Calculated properties

At the PBEsol level, KLi3I4 (space group Pm-3m) shows a volume of 31 Å³ per atom.